First-principles data

Task: estimate the r2SCAN+rVV10 result for a free-standing (100) slab of polar orthorhombic (Pca21) ZrO2 with 6 cation layers (polar axis c, with 1 × (3 O replaced by 2 N) on each face per 26 Å² cell) (remark: the same calculation in HSE06 missed its lab check; the k-mesh can miss a band edge).
Answer: ionisation energy (from the bulk band edge, mean of both faces) 8.00 eV

Q: What does r2SCAN+rVV10 give for a Pbcn Hf0.5Zr0.5O2 (011) slab in vacuum (8 cation layers) (indexed on a 4.9 × 5.7 × 5.2 Å cell, Hf and Zr in alternate planes, with 2 H2O taken up on each face per 38 Å² cell) (remark: not checked against measurements; it may have no barrier to the lower form; sensitive to the arrangement of H; only metastable; the k-mesh can miss a band edge)?
A: The ionisation energy (face with the higher vacuum level) is 7.21 eV, the ionisation energy (face with the lower vacuum level) is 7.09 eV, the electron affinity (face with the higher vacuum level) is 2.02 eV, the electron affinity (face with the lower vacuum level) is 1.90 eV and the computed band gap (counting any surface states) is 5.2 eV.

Q: What does r2SCAN+rVV10 give for a free-standing slab model of the anatase (I41/amd) TiO2 (101) surface containing 6 cation layers (2×1 cell, bare, doped with 1 Sr for Ti and 1 O vacancy per 39 Å² cell, dopants in the middle layers) (remark: not checked against measurements; the k-mesh can miss a band edge)?
A: The ionisation energy (face with the higher vacuum level) is 7.74 eV, the ionisation energy (face with the lower vacuum level) is 7.33 eV, the electron affinity (face with the higher vacuum level) is 5.33 eV, the electron affinity (face with the lower vacuum level) is 4.91 eV and the computed band gap (counting any surface states) is 2.4 eV.

Q: What does r2SCAN+rVV10 give for a (100)-oriented freestanding β-Ga2O3 (C2/m) film 6 cation layers thick (indexed on a 12.2 × 3.0 × 5.8 Å cell, 2×1 cell, bare, doped with 2 Zn for Ga and 1 O vacancy per 35 Å² cell, dopants in the middle layers) (remark: not checked against measurements; the k-mesh can miss a band edge)?
A: The ionisation energy (face with the higher vacuum level) is 7.24 eV, the ionisation energy (face with the lower vacuum level) is 7.12 eV, the electron affinity (face with the higher vacuum level) is 4.73 eV, the electron affinity (face with the lower vacuum level) is 4.62 eV and the computed band gap (counting any surface states) is 2.5 eV.

Task: estimate the r2SCAN+rVV10 result for an m-HfO2 (001) slab in vacuum (P21/c, 6 cation layers) (2×1 cell, bare, doped with 2 Sm for Hf and 1 O vacancy per 53 Å² cell, dopants in the middle layers) (remark: not checked against measurements; the doped film is only metastable; the k-mesh can miss a band edge; 4f levels left out).
Answer: ionisation energy (face with the higher vacuum level) 7.42 eV, ionisation energy (face with the lower vacuum level) 6.86 eV, electron affinity (face with the higher vacuum level) 3.77 eV, electron affinity (face with the lower vacuum level) 3.21 eV and computed band gap (counting any surface states) 3.6 eV

Task: estimate the r2SCAN+rVV10 result for an m-ZrO2 (111) slab in vacuum (P21/c, 6 cation layers) (bare, doped with 1 Al for Zr and 1 interstitial H per 49 Å² cell, dopants in the middle layers) (remark: not checked against measurements; the k-mesh can miss a band edge).
Answer: ionisation energy (face with the higher vacuum level) 7.09 eV, ionisation energy (face with the lower vacuum level) 6.92 eV, electron affinity (face with the higher vacuum level) 3.03 eV, electron affinity (face with the lower vacuum level) 2.85 eV and computed band gap (counting any surface states) 4.1 eV

Q: What does r2SCAN+rVV10 give for an unsupported (111) thin film of fluorite-structured CeO2 (Fm-3m) with 5 cation layers (at +2% biaxial strain, bare) (remark: the same calculation in HSE06 missed its lab check; the k-mesh can miss a band edge)?
A: The ionisation energy (from the bulk band edge, mean of both faces) is 6.51 eV.

Task: estimate the r2SCAN+rVV10 result for a free-standing (100) film of 6 cation layers cut from β (C2/m) Ga2O3 (indexed on a 12.2 × 3.0 × 5.8 Å cell, 2×1 cell, bare, doped with 1 Mg for Ga and 1 interstitial H per 35 Å² cell, dopants in the middle layers) (remark: not checked against measurements; the k-mesh can miss a band edge).
Answer: ionisation energy (face with the higher vacuum level) 7.28 eV, ionisation energy (face with the lower vacuum level) 7.10 eV, electron affinity (face with the higher vacuum level) 4.54 eV, electron affinity (face with the lower vacuum level) 4.36 eV and computed band gap (counting any surface states) 2.7 eV

Q: What does one-shot HSE06 on r2SCAN+rVV10 orbitals and geometries give for an m-Hf0.5Zr0.5O2 (001) slab in vacuum (P21/c, 6 cation layers) (Hf and Zr in alternate planes, 2×1 cell, bare, doped with 2 Lu for Hf and 1 O vacancy per 53 Å² cell, dopants in the second cation layer at the face with the lower vacuum level before doping) (remark: not checked against measurements; the k-mesh can miss a band edge; 4f levels left out)?
A: The ionisation energy (face with the higher vacuum level before doping) is 8.89 eV, the ionisation energy (face with the lower vacuum level before doping) is 9.02 eV, the electron affinity (face with the higher vacuum level before doping) is 3.75 eV, the electron affinity (face with the lower vacuum level before doping) is 3.88 eV and the computed band gap (counting any surface states) is 5.1 eV.

Q: What does r2SCAN+rVV10 give for a free-standing (101) film of 6 cation layers cut from anatase (I41/amd) TiO2 (2×1 cell, bare, doped with 2 Nd for Ti and 1 O vacancy per 39 Å² cell, dopants in the middle layers) (remark: not checked against measurements; the k-mesh can miss a band edge; 4f levels left out)?
A: The ionisation energy (face with the higher vacuum level) is 7.72 eV, the ionisation energy (face with the lower vacuum level) is 7.25 eV, the electron affinity (face with the higher vacuum level) is 5.16 eV, the electron affinity (face with the lower vacuum level) is 4.69 eV and the computed band gap (counting any surface states) is 2.6 eV.

Task: estimate the r2SCAN+rVV10 result for the 6-cation-layer free-standing (10-10) slab of hexagonal wurtzite ZnO (P63mc) (2×1 cell, bare, doped with 2 N for O and 1 O vacancy per 34 Å² cell, dopants in the outermost cation layer) (remark: not checked against measurements; the k-mesh can miss a band edge).
Answer: ionisation energy (face near the dopants) 5.09 eV, ionisation energy (far face) 5.65 eV, electron affinity (face near the dopants) 4.31 eV, electron affinity (far face) 4.88 eV and computed band gap (counting any surface states) 0.8 eV

Task: estimate the r2SCAN+rVV10 result for a free-standing (001) film of 6 cation layers cut from monoclinic (P21/c) HfO2 (2×1 cell, bare, doped with 2 Nd for Hf and 1 O vacancy per 53 Å² cell, dopants in the outermost cation layer) (remark: not checked against measurements; includes a lasting rearrangement of the host; the k-mesh can miss a band edge; 4f levels left out).
Answer: ionisation energy (face near the dopants) 5.83 eV, ionisation energy (far face) 7.39 eV, electron affinity (face near the dopants) 1.87 eV, electron affinity (far face) 3.42 eV and computed band gap (counting any surface states) 4.0 eV

Task: estimate the one-shot HSE06 on r2SCAN+rVV10 orbitals and geometries result for a free-standing (111) film of 6 cation layers cut from polar orthorhombic (Pca21) HfO2 (polar axis c, with 1 × (OH⁻ added on the positive face and H⁺ added on the negative face), doped with 2 Al for Hf and 1 O vacancy per 45 Å² cell, dopants in the middle layers) (remark: not checked against measurements; the doped film is only metastable; sensitive to the arrangement of H; the k-mesh can miss a band edge).
Answer: ionisation energy (polarization's positive face) 7.28 eV, ionisation energy (polarization's negative face) 6.58 eV, electron affinity (polarization's positive face) 1.74 eV, electron affinity (polarization's negative face) 1.03 eV and computed band gap (counting any surface states) 5.5 eV

Q: What does one-shot HSE06 on r2SCAN+rVV10 orbitals and geometries give for a free-standing (010) slab of polar orthorhombic (Pca21) Hf0.5Zr0.5O2 with 6 cation layers (polar axis c, Hf and Zr in alternate planes, 2×1 cell, bare, doped with 1 Ti for Hf per 53 Å² cell, dopants in the outermost cation layer) (remark: not checked against measurements; the k-mesh can miss a band edge)?
A: The ionisation energy (face near the dopants) is 8.67 eV, the ionisation energy (far face) is 8.84 eV, the electron affinity (face near the dopants) is 3.27 eV, the electron affinity (far face) is 3.45 eV and the computed band gap (counting any surface states) is 5.4 eV.

Task: estimate the one-shot HSE06 on r2SCAN+rVV10 orbitals and geometries result for a free-standing slab model of the anatase (I41/amd) TiO2 (101) surface containing 6 cation layers (2×1 cell, bare, doped with 1 Ca for Ti and 1 O vacancy per 39 Å² cell, dopants in the outermost cation layer) (remark: not checked against measurements; the k-mesh can miss a band edge).
Answer: ionisation energy (face near the dopants) 6.86 eV and ionisation energy (far face) 8.36 eV

Q: What does one-shot HSE06 on r2SCAN+rVV10 orbitals and geometries give for a free-standing (010) slab of polar orthorhombic (Pca21) ZrO2 with 6 cation layers (polar axis c, 2×1 cell, bare, doped with 2 Y for Zr and 1 O vacancy per 54 Å² cell, dopants in the middle layers) (remark: not checked against measurements; the doped film is only metastable; the k-mesh can miss a band edge)?
A: The ionisation energy (face with the higher vacuum level) is 8.77 eV, the ionisation energy (face with the lower vacuum level) is 8.64 eV, the electron affinity (face with the higher vacuum level) is 3.98 eV, the electron affinity (face with the lower vacuum level) is 3.85 eV and the computed band gap (counting any surface states) is 4.8 eV.